Calculated properties

Formula	Case	Functional	Remark	Result
reaction Al(N(CH3)2)2Br* → Al(N(CH3)2)Br* + N(CH3)2* on Al-terminated D023-ZrAl3(110)	-	rev-vdW-DF2	-	Al-N distance in the transition state (breaking bond) 2.87 Å; magnitude of the transition state's imaginary frequency (rigid slab) 152 cm-1; net Bader charge on the adsorbate in the transition state -1.40 e; zero-point correction to the forward barrier -0.04 eV
reaction AlH3(N(CH3)3)* → AlH3* + N(CH3)3* on Al-terminated Al3Ta(110) precovered with 17.2 Al per nm²	1.4 nm² of surface per periodic cell	rev-vdW-DF2	-	Al-N distance in the transition state (breaking bond) 3.31 Å; magnitude of the transition state's imaginary frequency (rigid slab) 8 cm-1; net Bader charge on the adsorbate in the transition state -0.96 e; zero-point correction to the forward barrier -0.08 eV
reaction AlH3(N(CH3)3)* → AlH3* + N(CH3)3* on Al/Ni-terminated NiAl(110) precovered with 2.4 dmap per nm²	1.64 nm² cell, dmap: 1-dimethylamino-2-propoxide	rev-vdW-DF2	the layer has a lower arrangement that the search missed; the barrier may be far too high, as the path may not begin at the reactant's lowest pose	Al-N distance in the transition state (breaking bond) 2.90 Å; magnitude of the transition state's imaginary frequency (rigid slab) 13 cm-1; net Bader charge on the adsorbate in the transition state 0.42 e; zero-point correction to the forward barrier -0.03 eV
dissociation of Al(N(CH3)2)3F* into Al(N(CH3)2)2F* and N(CH3)2* on Al/Ru-terminated RuAl(110)	-	rev-vdW-DF2	-	Al-N distance in the transition state (breaking bond) 2.48 Å; magnitude of the transition state's imaginary frequency (rigid slab) 71 cm-1; net Bader charge on the adsorbate in the transition state -0.42 e; zero-point correction to the forward barrier -0.01 eV
reaction AlH(Me-amd)* → AlH* + Me-amd* on Al-terminated Ni2Al3(10-11)	Me-amd: N,N'-dimethylacetamidinate	rev-vdW-DF2	-	Al-N distance in the transition state (breaking bond) 2.63 Å; magnitude of the transition state's imaginary frequency (rigid slab) 106 cm-1; zero-point correction to the forward barrier 0.00 eV